Simulation summary

compound & symmetry & system & theory & remark & result & observed \\
\hline
stannite Cu₂HgSnTe₄ & - & - & DFT-r2SCAN & - & formation energy -0.19 eV per atom & - \\
Sn6Se5 & C2/m & (10-1) surface & r2SCAN+rVV10 & - & surface energy 0.20 J/m² & - \\
GaSiO3 & P-31m & temperature: 300, grain: 20 & Boltzmann equation in PET-MAD, on a structure that the potential relaxed and DFT didn't & - & share of the lattice thermal conductivity that is tunnelling between modes at 300 K by the Boltzmann equation in a learned potential 1.52 %; share of the heat-carrying phonons' scattering that is by four-phonon collisions at 300 K by the Boltzmann equation in a learned potential 3.3 %; free path beyond which half of the heat is carried at 300 K by the Boltzmann equation in a learned potential 207.2 nm; lattice thermal conductivity along a at 300 K by the Boltzmann equation in a learned potential 41.14 W/(m K); lattice thermal conductivity along b at 300 K by the Boltzmann equation in a learned potential 41.14 W/(m K); lattice thermal conductivity along c at 300 K by the Boltzmann equation in a learned potential 23.58 W/(m K) & - \\
Na2Ti3O7-type lithium trititanate & - & - & r2SCAN+rVV10 & - & magnetic moment 0.00 μB per atom & - \\
orthorhombic Nd₂O₅Ti & - & - & r2SCANh & 4f levels left out & computed least direct gap 4.97 eV; computed band gap with spin-orbit coupling 4.85 eV & - \\
Cu2FeSnTe4 & I-42m & - & Boltzmann equation in r2SCAN & - & mean width of the phonons, as a share of their frequency, in r2SCAN at 300 K 1.4 % & - \\
LuAlO3 & Pnma & temperature: 300, mass of: Lu, mass: 40.0 & Boltzmann equation in r2SCAN, with Lu's mass set to 40 & - & share of the lattice thermal conductivity that is tunnelling between modes at 300 K by the Boltzmann equation in r2SCAN, with one element's mass changed 5.00 %; share of the heat-carrying phonons' scattering that is by four-phonon collisions at 300 K by the Boltzmann equation in r2SCAN, with one element's mass changed 5.0 %; free path beyond which half of the heat is carried at 300 K by the Boltzmann equation in r2SCAN, with one element's mass changed 42.0 nm; lattice thermal conductivity along a at 300 K by the Boltzmann equation in r2SCAN, with one element's mass changed 12.28 W/(m K); lattice thermal conductivity along b at 300 K by the Boltzmann equation in r2SCAN, with one element's mass changed 14.44 W/(m K); lattice thermal conductivity along c at 300 K by the Boltzmann equation in r2SCAN, with one element's mass changed 14.03 W/(m K) & - \\
Al2SnTe & I-42d & - & strained cells' levels (r2SCAN, without spin-orbit coupling) & - & electrons' deformation potential 2.2 eV & - \\
O₆Pd₃Sr & No. 65 & temperature: 300, mass of: Sr, mass: 300.0 & Boltzmann equation in r2SCAN, with Sr's mass set to 300 & without scattering by electrons & lattice thermal conductivity along b at 300 K by the Boltzmann equation in r2SCAN, with one element's mass changed 25.63 W/(m K); lattice thermal conductivity along c at 300 K by the Boltzmann equation in r2SCAN, with one element's mass changed 36.15 W/(m K) & - \\
SrY2S4 & Pnma & - & DFT-r2SCAN & - & lattice thermal conductivity along a at 300 K by the Boltzmann equation in r2SCAN 1.47 W/(m K); lattice thermal conductivity along b at 300 K by the Boltzmann equation in r2SCAN 3.96 W/(m K); lattice thermal conductivity along c at 300 K by the Boltzmann equation in r2SCAN 2.06 W/(m K); free path beyond which half of the heat is carried at 300 K by the Boltzmann equation in r2SCAN 24.2 nm; mean lattice thermal conductivity with one isotope of each element at 300 K by the Boltzmann equation in r2SCAN 2.51 W/(m K); share of the heat-carrying phonons' scattering that is by four-phonon collisions at 300 K by the Boltzmann equation in r2SCAN 10.0 % & - \\
Ga₅Lu₃Ni & No. 189 & - & DFT-r2SCAN & - & lowest plasma frequency of any direction 3.01 eV; highest plasma frequency of any direction 3.12 eV; root-mean-square Fermi velocity 5.16 10⁵ m/s; resistivity times mean free path 28.3 10⁻¹⁶ Ω m²; resistivity times mean free path, along the best axis 25.3 10⁻¹⁶ Ω m²; resistivity times mean free path, along the worst axis 30.2 10⁻¹⁶ Ω m² & - \\
defect chalcopyrite zinc gallium sulfide & No. 82 & - & r2SCANh & - & computed least direct gap 3.59 eV; density 3.78 g/cm³ & density = 3.8 g/cm³ (defect chalcopyrite, structure uncertain) \\
C₄Hf₄Nb & No. 87 & - & DFT-r2SCAN & - & formation energy -0.91 eV per atom & - \\
GaGd₃O & No. 221 & - & DFT-r2SCAN & - & bulk modulus 85 GPa & - \\
AlGeTe₃ & No. 148 & - & r2SCAN+D4 & - & magnetic moment 0.00 μB per atom & - \\
CuAlTe2 & I-42d & temperature: 300, mass of: Cu, mass: 27.0 & Boltzmann equation in r2SCAN, with Cu's mass set to 27 & - & mean lattice thermal conductivity at 300 K by the Boltzmann equation in r2SCAN, with one element's mass changed 25.77 W/(m K); lattice thermal conductivity in its best direction at 300 K by the Boltzmann equation in r2SCAN, with one element's mass changed 26.15 W/(m K); lattice thermal conductivity in its worst direction at 300 K by the Boltzmann equation in r2SCAN, with one element's mass changed 25.00 W/(m K); ratio of the best direction's lattice thermal conductivity to the worst's at 300 K by the Boltzmann equation in r2SCAN, with one element's mass changed 1.05; mean lattice thermal conductivity with one isotope of each element at 300 K by the Boltzmann equation in r2SCAN, with one element's mass changed 27.03 W/(m K); mean width of the phonons, as a share of their frequency, at 300 K by the Boltzmann equation in r2SCAN, with one element's mass changed 1.39 % & - \\
gallium sesquiselenide (Ga₂Se₃) & No. 166 & - & HSE06+D3 & - & magnetic moment 0.00 μB per atom & - \\
rock-salt magnesium monoxide & - & temperature: 300 & Boltzmann equation in the hybrid HSE06 & - & mean lattice thermal conductivity in HSE06 at 300 K 54.2 W/(m K); lattice thermal conductivity in its worst direction at 300 K by the Boltzmann equation in HSE06 54.22 W/(m K); ratio of the best direction's lattice thermal conductivity to the worst's at 300 K by the Boltzmann equation in HSE06 1.00; mean width of the phonons, as a share of their frequency, at 300 K by the Boltzmann equation in HSE06 0.80 %; share of the lattice thermal conductivity that is tunnelling between modes at 300 K by the Boltzmann equation in HSE06 0.44 % & thermal conductivity = 37.7 W/(m K) (298 K) \\
β-hafnium molybdate & - & temperature: 300, mass of: Hf, mass: 91.2 & Boltzmann equation in r2SCAN, with Hf's mass set to 91.2 & - & share of the lattice thermal conductivity that is tunnelling between modes at 300 K by the Boltzmann equation in r2SCAN, with one element's mass changed 18.70 %; share of the heat-carrying phonons' scattering that is by four-phonon collisions at 300 K by the Boltzmann equation in r2SCAN, with one element's mass changed 18.6 %; free path beyond which half of the heat is carried at 300 K by the Boltzmann equation in r2SCAN, with one element's mass changed 10.9 nm; lattice thermal conductivity along a at 300 K by the Boltzmann equation in r2SCAN, with one element's mass changed 2.50 W/(m K); lattice thermal conductivity along b at 300 K by the Boltzmann equation in r2SCAN, with one element's mass changed 2.05 W/(m K); lattice thermal conductivity along c at 300 K by the Boltzmann equation in r2SCAN, with one element's mass changed 2.72 W/(m K) & - \\
Cu₃Te₃Y & No. 148 & - & DFT-r2SCAN & without LO-TO splitting & highest zone-center phonon 179 cm⁻¹ & - \\
ZnB2C8N8 & P-3m1 & - & MPB, on r2SCAN+rVV10 with the gap of HSE06 & - & shortest wavelength at which a waveguide's dispersion is anomalous 737 nm & - \\
F₆GaV & No. 148 & - & r2SCAN+U & - & shear modulus 43 GPa; Young's modulus 93 GPa & - \\
Mn₂NdO₇Sr₂ & No. 139 & - & DFT-r2SCAN & 4f moments left out; the magnetic order is undecided & magnetic moment 0.58 μB per atom & - \\
BaIn₂Sb₄ & No. 62 & - & DFT-r2SCAN & - & electronic permittivity by r2SCAN 19.75 & - \\
nickel sulphate (NiSO₄) & No. 63 & - & Boltzmann equation in r2SCAN+U & - & share of the lattice thermal conductivity that is tunnelling between modes at 300 K by the Boltzmann equation in r2SCAN+U 2.09 %; mean width of the phonons, as a share of their frequency, at 300 K by the Boltzmann equation in r2SCAN+U 1.22 % & - \\
C₂GaNb₄ & No. 194 & spin-orbit: if heavy & DFT-r2SCAN & - & resistivity at 300 K of a square wire 8 nm wide in r2SCAN, with any correction for spin-orbit coupling 28.2 μΩ cm & - \\
sodium orthotellurate (Na₆TeO₆) & No. 148 & - & DD-r2SCANH with spin-orbit coupling & - & excess of the least direct gap over the band gap by DD-r2SCANH 0.13 eV & - \\
AlIn₂P₃ & No. 119 & - & DFT-HSE06 & - & lattice thermal conductivity in its best direction at 300 K by the Boltzmann equation in HSE06 40.48 W/(m K) & - \\
Ba₂Pd₂Sn & No. 71 & ISPIN = 1 & DFT-r2SCAN & - & formation energy -0.70 eV per atom & - \\
In₂NZr₃ & No. 213 & - & DFT-r2SCAN & - & computed band gap 0.00 eV & - \\
GaS₂Sc₄ & No. 63 & - & DFT-r2SCAN & - & bulk modulus 90 GPa & - \\
perovskite barium zirconium trisulfide & - & (010) face & r2SCAN+rVV10 & may be polar & surface energy 0.75 J/m² & - \\